Computed values

With r2SCAN+rVV10, we obtain for ReTe2 (P-1, no. 2) a volume of 26.1 Å³ per atom.